Simulation summary

At the r²SCAN level, Ta2CO (P3m1, no. 156) (using the Ta2CN cell parameters) shows an avg. NN distance r_NN of 1.992 Å and an average O-site bond length (4 nearest neighbors) of 2.180 Å.
At the r²SCAN level, silver iridium sulfide (AgIrS2) (P-3m1, no. 164) (using the NaIrS2 cell parameters) shows an avg. NN distance r_NN of 2.523 Å and an average Ag-site bond length (8 nearest neighbors) of 2.935 Å.
According to r²SCAN, cesium palladium hydride (Cs2PdH4) (P4_2/mnm, no. 136) (+3.6% [001] uniaxial strain, lateral dimensions fixed) has an avg. NN distance r_NN of 2.084 Å, a minimum distance from H to its nearest neighbors of 1.649 Å and a largest H–ligand distance in the first coordination shell of 1.651 Å.
At the r²SCAN level, rock-salt TaC (Fm-3m) (+1.5% shear strain between [001] and [110]) shows an avg. NN distance r_NN of 2.231 Å, a minimum distance from C to its nearest neighbors of 2.231 Å and a largest C–ligand distance in the first coordination shell of 2.231 Å.
According to HSE, Cs3TaS2Se2 (Fmm2, no. 42) (+2% biaxial (001) strain at constant perpendicular cell length) has an avg. NN distance r_NN of 2.789 Å, a minimum distance from S to its nearest neighbors of 2.254 Å and a largest S–ligand distance in the first coordination shell of 2.254 Å.
At the r²SCAN level, BaAu intermetallic (R-3m, no. 166) (using the BaIr cell parameters) shows an avg. NN distance r_NN of 2.955 Å and an average Au-site bond length (3 nearest neighbors) of 2.722 Å.
At the r²SCAN level, Sc6Bi2SbS3 (C2/m, no. 12) (+1.6% [010] uniaxial strain, lateral dimensions fixed) shows an avg. NN distance r_NN of 2.725 Å, a minimum distance from Sb to its nearest neighbors of 2.913 Å and a largest Sb–ligand distance in the first coordination shell of 2.930 Å.
According to r²SCAN, GaB3N4 (Pm, no. 6) (using the ScB3N4 cell parameters) has an avg. NN distance r_NN of 1.562 Å and an average Ga-site bond length (4 nearest neighbors) of 1.973 Å.
At the r²SCAN level, barium palladium rhodium germanide (BaPdRhGe2) (I-4m2, no. 119) (using the BaCoRhGe2 cell parameters) shows an avg. NN distance r_NN of 2.631 Å and an average Pd-site bond length (4 nearest neighbors) of 2.446 Å.
According to r²SCAN, CsRbLiRhBr6 (P3m1, no. 156) (+3% biaxial (11-20) strain at constant perpendicular cell length) has an avg. NN distance r_NN of 2.765 Å, a minimum distance from Li to its nearest neighbors of 2.719 Å and a largest Li–ligand distance in the first coordination shell of 2.762 Å.
At the HSE level, Ti4Ni4In2BiSb (I-4, no. 82) (-1.5% biaxial (001) strain at constant perpendicular cell length) shows an avg. NN distance r_NN of 2.513 Å, a minimum distance from Ti to its nearest neighbors of 2.486 Å and a largest Ti–ligand distance in the first coordination shell of 3.032 Å.
At the HSE level, Sr2Bi2O7 (Imma) (-2.4% uniaxial strain along [001], other dimensions held) shows an avg. NN distance r_NN of 2.123 Å, a minimum distance from O to its nearest neighbors of 2.018 Å and a largest O–ligand distance in the first coordination shell of 2.124 Å.
According to GGA-PBEsol, HfZrPd2 (Pmmm) (on the lattice of HfZrAu2) has an avg. NN distance r_NN of 2.937 Å and an average Pd-site bond length (12 nearest neighbors) of 2.988 Å.
At the r²SCAN level, SrCo2Pb2 intermetallic (I4/mmm, no. 139) (using the SrCo2Sn2 cell parameters) shows an avg. NN distance r_NN of 2.693 Å and an average Pb-site bond length (4 nearest neighbors) of 2.518 Å.
At the HSE level, K2CdSiS3Te (Cm, no. 8) (using the Ag2CdSiS3Te cell parameters) shows an avg. NN distance r_NN of 2.349 Å and an average K-site bond length (4 nearest neighbors) of 2.875 Å.
According to r²SCAN, ordered Mg0.25Hg0.5Zn0.25Te (P3m1, no. 156) (using the CdHg2ZnTe4 cell parameters) has an avg. NN distance r_NN of 2.774 Å and an average Mg-site bond length (4 nearest neighbors) of 2.799 Å.
According to r²SCAN, cadmium zinc selenide (CdZn2Se3) (P31m, no. 157) (using the CdZn2S3 cell parameters) has an avg. NN distance r_NN of 2.370 Å and an average Se-site bond length (4 nearest neighbors) of 2.408 Å.
According to r²SCAN, ordered YPd2Sn0.5Si1.5 (Amm2, no. 38) (using the Y2Mn4SnSi3 cell parameters) has an avg. NN distance r_NN of 2.509 Å and an average Pd-site bond length (6 nearest neighbors) of 2.568 Å.
According to r²SCAN, TiAgCu2 intermetallic (I4/mmm, no. 139) (using the TiRhCu2 cell parameters) has an avg. NN distance r_NN of 2.522 Å and an average Ag-site bond length (12 nearest neighbors) of 2.647 Å.
At the r²SCAN level, CSi3 (P-6m2) (+2.25% biaxial strain in the (0001) plane, other dimensions held) shows an avg. NN distance r_NN of 2.052 Å, a minimum distance from C to its nearest neighbors of 1.929 Å and a largest C–ligand distance in the first coordination shell of 2.097 Å.
According to r²SCAN, SrNiSi (P4/nmm) (+1% biaxial strain in the (001) plane, other dimensions held) has an avg. NN distance r_NN of 2.600 Å, a minimum distance from Sr to its nearest neighbors of 3.230 Å and a largest Sr–ligand distance in the first coordination shell of 3.298 Å.
According to r²SCAN, B2 MnPd (Pm-3m) (+1.8% shear strain between [110] and [001]) (remark: not the ground state) has an avg. NN distance r_NN of 2.671 Å, a minimum distance from Mn to its nearest neighbors of 2.671 Å and a largest Mn–ligand distance in the first coordination shell of 2.717 Å.
According to HSE, bismuth indium oxide (BiInO3) (Pmc2_1, no. 26) (using the BiGaO3 cell parameters) has an avg. NN distance r_NN of 2.025 Å and an average In-site bond length (5 nearest neighbors) of 2.024 Å.
At the r²SCAN level, Ba2Cd2In intermetallic (Immm, no. 71) (remark: doubtful: two programs disagree under PBEsol) shows an avg. NN distance r_NN of 3.259 Å, a unit-cell edge length b of 6.345 Å and a cell length c of 10.86 Å.